{"formula": "β-Si3N4(10-10) surface terminated with 4.5 NH2 and 4.5 NH per nm²", "case": "band of the wag of NH2 bonded to Si (one mode per cell) at the reacting site after the step N-H* + SiMe3(NMe2) → N-SiMe3* + HNMe2, lateral cell size 1.3 nm²", "xc": "rev-vdW-DF2", "remark": "such values missed their lab check in r2SCAN+rVV10; the product may have lower forms; less sure, as it couples to atoms that were held", "vibrational frequency in the harmonic approximation [cm^-1]": 715}
{"formula": "GaAs(110) whose top Ga and As atoms carry one OH and one H respectively", "case": "etch step *Ga + *OH + HCl(g) + H2O(g) → *Ga-Cl + H2O(g) + H2O(g) (HCl turning OH into H2O, with H2O as the proton's relay), lateral cell area of 1.35 nm²", "xc": "r2SCAN+rVV10", "remark": "the saddle covers only a later part of the step; the saddle may be that of another motion; the surface is metastable, as it has a lower form", "lower bound on the imaginary frequency of the first-order saddle point [cm^-1]": 31}
{"formula": "protonolysis reaction WBr4F(g) + HF(g) → WBr3F2(g) + HBr(g)", "xc": "ωB97X-D3(BJ)", "molar reaction entropy ΔrS at T = 298 K and p = 1 bar [J/(mol K)]": 5.3, "zero-point vibrational energy contribution to the heat of reaction [kJ mol⁻¹]": -4.4}
{"formula": "reaction Si3H8* → SiH3SiH2SiH2* + H* on Si-terminated tetragonal MoSi2(112) precovered with 3.6 (Cp) per nm²", "case": "simulation cell of 1.65 nm² in the surface plane", "xc": "harmonic transition-state theory on rev-vdW-DF2", "remark": "this method missed its lab check on clean surfaces' barriers; the layer rearranges into a higher form than its reference, and a lower one may exist; the search may have missed a lower arrangement of the layer", "log10 of the forward rate constant in s⁻¹ at 200 °C": 1.2, "log10 of the forward rate constant in s⁻¹ at 300 °C": 3.1, "log10 of the forward rate constant in s⁻¹ at 400 °C": 4.4, "log10(k_rev/s⁻¹) at 300 °C, per site at unit coverages": 3.6, "log10 of the reactive sticking coefficient at 300 °C, neglecting site blocking by the layer": -10.6}
{"formula": "(2×2)-O/Ru(0001) (0.25 ML, hcp hollow)", "case": "C atom (bonded to 3 H and N; C-N 1.46 Å) of intact adsorbed SiH2(NMe2)2, 0.99 nm⁻² coverage", "xc": "RPBE ΔSCF on r2SCAN+rVV10 geometries", "remark": "not checked against measurements; at best metastable, as a reacted form is lower; a bond of the surface opens", "core-level C 1s binding-energy shift (relative to C bonded to 3 H and N in gaseous SiH2(NMe2)2, after adding the adsorbate-free surface's work function) [eV]": -1.07}
{"formula": "(101)-oriented alpha-cristobalite SiO2 with 4.9 Q3 Si-OH surface sites per nm²", "case": "band of the bend of CH bonded to two C and Hf (mixed with the C-C stretch of CH bonded to two C and Hf; the 2nd highest in wavenumber of 5 such; 4 modes per cell) at the reacting site after the step O-H* + Hf(MeCp)2Me(OMe) → O-Hf(MeCp)2(OMe)* + CH4, lateral cell size 1.6 nm²", "xc": "r2SCAN+rVV10", "remark": "such values missed their lab check in r2SCAN+rVV10; the product may have lower forms", "position of the band's lowest-lying mode in the harmonic approximation [cm^-1]": 1057, "highest harmonic frequency in the band [cm^-1]": 1098, "harmonic frequency ω seen with the IR field perpendicular to the surface plane [cm^-1]": 1060, "harmonic vibrational wavenumber for polarisation in the surface plane [cm^-1]": 1070}
{"formula": "amorphous oxide with a metal composition of In:Ga:Zn = 2:3:1", "case": "O atom (of those within 4 Å) whose 1s level changes most at an O vacancy (charge 0)", "xc": "r2SCAN with half a core hole", "remark": "such values missed their lab check; a learned potential made the glass; some sites may ionize in a larger cell; some sites include a lasting rearrangement of the glass", "standard deviation (1σ) of the O K-edge absorption centroid shift over 32 sites [eV]": 0.28, "mean O K-edge XAS centroid shift for the 6 sites bonded to 2 In and 1 Ga, relative to the same atom in the defect-free structure [eV]": -0.06, "site-matched ΔEc of the O K edge relative to the pristine host, averaged over 3 sites bonded to 2 In, 1 Ga and 1 Zn [eV]": 0.05, "mean O K-edge XAS centroid shift for the 3 sites bonded to 3 In and 1 Zn, relative to the same atom in the defect-free structure [eV]": -0.12, "mean O K-edge XAS centroid shift for the 5 sites bonded to 1 In and 2 Ga, relative to the same atom in the defect-free structure [eV]": -0.14, "site-matched ΔEc of the O K edge relative to the pristine host, averaged over 4 sites bonded to 1 In, 1 Ga and 1 Zn [eV]": -0.19}
{"formula": "amorphous oxide of In and Zn in the atomic ratio 1:2", "case": "O atom (bonded to 1 In and 3 Zn; 3.66 Å from the defect) at an O vacancy (charge +2; the missing O was bonded to 2 In and 2 Zn; nearest metals In at 2.4 Å, Zn at 2.5 Å, Zn at 2.7 Å, In at 2.8 Å and Zn at 2.9 Å)", "xc": "HSE06 on r2SCAN geometries", "remark": "such values missed their lab check; a learned potential made the glass; includes a lasting rearrangement of the glass; the sign means little, as η is near 1", "¹⁷O quadrupolar coupling constant C_Q [MHz]": 2.79}
{"formula": "aqueous silicon nitride etch step in which water breaks the Si-N bond of the model cluster SiF3-N(SiH3)2 with the help of F⁻", "case": "extra explicit waters: 3, etchant: 1 M, mechanism: associative", "xc": "PBE0-D3(BJ)/SMD//B3LYP-D4", "remark": "this method missed its lab check; another of the molecules may react from a side branch more easily; ωB97M-V's Si-N barriers are far below those from measured etch rates", "Gibbs free energy barrier at 25 °C (largest rise from the reactants or any preceding minimum) [kJ mol⁻¹]": 63.6}
{"formula": "amorphous In-Ga-Zn oxide (In:Ga:Zn = 1:1:2)", "case": "O atom (neighbours In at 2.04 Å (which has 5 O), In at 2.12 Å (6 O), In at 2.23 Å (6 O), Zn at 2.25 Å (5 O); 3.05 Å from the defect) at an O vacancy (charge +2; the missing O was bonded to 2 In, 1 Ga and 1 Zn; nearest metals In at 2.3 Å, Zn at 2.5 Å, Ga at 2.8 Å, In at 2.8 Å and Ga at 3.0 Å)", "xc": "HSE06 ΔSCF on r2SCAN geometries", "remark": "not checked against measurements; a learned potential made the glass; without the cell's charged background, about 0.2 eV higher per unit of positive charge", "ΔEB(O 1s) with respect to the pristine-film O average [eV]": -0.21}
{"formula": "amorphous oxide of In and Ga in the atomic ratio 1:5", "case": "Ga atom (bonded to 5 O; 3.87 Å from the defect) at an O vacancy holding two H (charge 0; as two H on metals; the missing O was bonded to 1 In and 2 Ga; nearest metals Ga at 2.0 Å, In at 2.0 Å, Ga at 2.4 Å, Ga at 3.0 Å and Ga at 3.2 Å)", "xc": "HSE06 on r2SCAN geometries", "remark": "such values missed their lab check; a learned potential made the glass", "⁷¹Ga QCC (C_Q) [MHz]": 12.1}
{"formula": "amorphous oxide with a metal composition of In:Ga:Zn = 10:1:1", "case": "H atom (neighbours Ga at 1.64 Å (which has 4 O), In at 2.16 Å (5 O); nearest O at 2.61 and 2.66 Å) at an O vacancy holding one H (charge 0; as H on metal; the missing O was bonded to 3 In and 1 Ga; nearest metals Ga at 1.8 Å, In at 2.3 Å, In at 2.5 Å, In at 2.8 Å and In at 3.5 Å)", "xc": "r2SCAN meta-GGA", "remark": "not checked against measurements; a learned potential made the glass; it may ionize in a larger cell; this form is never the stable one in HSE06", "isotropic hyperfine constant A_iso of ¹H [MHz]": 24.5, "¹H A-tensor principal value (smallest by absolute value) [MHz]": 21.9, "¹H A-tensor principal value (middle by absolute value) [MHz]": 22.7, "strongest principal hyperfine coupling to the hydrogen-1 nucleus [MHz]": 29.0}
{"formula": "TaBr5 on Si-terminated TaSi2(10-12) with 17.7 Ta atoms per nm² preadsorbed", "case": "simulation cell of 1.53 nm² in the surface plane", "xc": "RPBE//rev-vdW-DF2", "remark": "the same calculation in rev-vdW-DF2 missed its lab check on clean surfaces; the surface itself rearranges; an adsorbed state may be short-lived; it may split as it lands; the layer has a lower arrangement that the search missed", "adsorption energy (negative values indicate binding) [eV]": -4.81}
{"formula": "gas-phase protolysis NiCp2 + CH3C(O)OH → Ni(CH3C(O)O)Cp + CpH", "xc": "transition-state theory with Eckart tunneling on ωB97M-V//ωB97X-D3(BJ)", "remark": "this method missed its lab check on rates", "log10(k∞/k_coll) at 100 °C": -13.9, "log10(k∞/k_coll) at 200 °C": -12.0, "log10(k∞/k_coll) at 300 °C": -10.7, "log10(k∞/k_coll) at 400 °C": -9.8}
{"formula": "clean Si(100)-p(2×2) with buckled dimers", "case": "surface Si atom (bonded to 3 Si, and to Cl of the adsorbate; 0.3 Å below the adsorbate-free surface's top heavy atom; one of 2 alike) beside reacted WCl5 (split into Cl3W (on Si) and 2 × Cl (on Si)), 0.85 nm⁻² coverage", "xc": "r2SCAN ΔSCF on r2SCAN+rVV10 geometries", "remark": "its lab check passed, but had no case like this; other products may be lower", "binding energy Eb of the silicon 2p3/2 level with respect to the vacuum level of the surface without adsorbates (calibrated to one measured line) [eV]": 105.14, "Si 2p3/2 binding energy shift relative to the substrate peak [eV]": 0.89, "Si 2p3/2 CLS in the initial-state approximation, relative to the substrate peak [eV]": 0.69, "core-hole screening contribution to the Si 2p3/2 BE shift relative to the substrate signal [eV]": 0.20}
{"formula": "elementary step CH3CH2OH* → CH3CHOH* + H* on PF3-covered Mo(110) with 3.6 preadsorbed PF3 per nm²", "case": "simulation cell of 1.12 nm² in the surface plane", "xc": "rev-vdW-DF2", "remark": "not checked against measurements", "ΔEr (each adsorbed species calculated separately) [eV]": -0.35}
{"formula": "CH3C(O)CHCCH2* → CH3C(O)CHCCH* + H* on the Sc/Si-terminated ScSi(010) surface (lattice constants c < a < b)", "xc": "harmonic transition-state theory on r2SCAN+rVV10//rev-vdW-DF2", "remark": "the same calculation in rev-vdW-DF2 missed its lab check on barriers", "log10 of the forward rate constant in s⁻¹ at 200 °C": 4.3, "log10 of the forward rate constant in s⁻¹ at 300 °C": 5.9, "log10 of the forward rate constant in s⁻¹ at 400 °C": 6.9, "log10(k_rev/s⁻¹) at 300 °C, per site at unit coverages": 4.6, "log10 of the fraction of gas-phase collisions with the surface that lead to reaction at 300 °C": 0.0}
{"formula": "reaction Ti(C6H6)2(g) + 2 SiHCl3(g) + 4 H2(g) → TiSi2(s) + 4/3 C6H6(g) + 2 C2H4(g) + 6 HCl(g)", "xc": "ωB97M-V with measured sublimation enthalpies and rev-vdW-DF2's formation energy of the solid", "remark": "this method missed its lab check", "change in enthalpy on reaction, ΔH, at 298 K [eV]": 2.56}
{"formula": "interstitial C near the interface of nitrided SiO2 on the polar faces of 4H-SiC", "case": "0.6 Å into the amorphous SiO2 from interface 2, the C face, (000-1), of 4H-SiC against nitrided SiO2, bonded to 1 N + 1 O + 1 Si at charge +2, bonded to 1 N + 1 O + 2 Si at charge -2, Fermi level at the VBM of 4H-SiC, against graphite", "xc": "HISS", "remark": "one site in one model; includes a wider rearrangement of the stack; not checked against measurements", "formation energy (q = 0) [eV]": 2.66, "formation energy (q = -1) [eV]": 5.90, "formation energy (q = -2) [eV]": 10.16}
{"formula": "freestanding ZrO2 membrane with (001) faces and 6 cation layers, derived from the tetragonal P42/nmc polymorph", "case": "orientation given for a 3.6 × 3.6 × 5.2 Å bulk cell, excess oxygen bound as peroxide, 1 O per 26 Å² cell on each surface", "xc": "PBEsol on r2SCAN+rVV10 geometries", "remark": "not checked against measurements; the bare film is only metastable", "energy of the peroxide-bearing film minus that of the bare film and the O2 consumed, per added O [eV]": -0.120}
{"formula": "initially bare TiN(100), after 11.2 exchanges per nm² of N for 2 O", "case": "one impact of a neutral 25 eV Ar atom, incident along the surface normal, path 1.72 Å from O at 0.4 Å above the top and 1.61 Å from O at 0.2 Å above the top, substrate at 0 K, depths relative to the highest host atom, positive downward", "xc": "r2SCAN molecular dynamics", "remark": "one trajectory, not a mean", "lattice kinetic energy of the slab at time 193.7 fs [eV]": 8.53, "lattice kinetic energy of the slab at time 319.1 fs [eV]": 6.56}
{"formula": "SiCl4 on Ni-terminated δ-Ni2Si(100) (b < a < c setting) with 5.7 CO nm⁻² preadsorbed", "case": "simulation cell of 1.05 nm² in the surface plane", "xc": "optB88-vdW//rev-vdW-DF2", "remark": "the same calculation in rev-vdW-DF2 missed its lab check on clean surfaces", "adsorption energy (negative values indicate binding) [eV]": -0.69}
{"formula": "Ge(110)-H surface", "case": "reaction GeCl4(g) + H* → GeCl3* + HCl(g) (exchange with a surface group; the two bonds swap partners) at a surface Ge atom, 1.36 nm² slab cell", "xc": "r2SCAN+rVV10", "remark": "not checked against measurements", "ΔE‡ (from the adsorbed state) [eV]": 2.14, "ΔETS with reactants at infinite separation as reference [eV]": 1.84, "reverse barrier height with respect to the products in their adsorbed state [eV]": 2.26, "energetic span of the reaction path, desorption included (largest rise from any state to a later one) [eV]": 2.14}
{"formula": "a-GeSe2", "case": "reaction Ge-Se + HF → Ge-F + H-Se of one molecule with one Ge-Se bond, one representative site, d(Ge–Se) = 2.41 Å, ∠Ge–Se–Ge = 103°, attacked Ge bound to 4 Se, leaving Se to 2 Ge", "xc": "r2SCAN on r2SCAN+rVV10 geometries", "remark": "barely checked against measurements; a learned potential made the glass; probably about 0.2 eV too low, to judge by coupled cluster on molecules; a higher saddle may lie on the way", "Ea (from the molecule's lowest state next to the bond) [eV]": 1.27}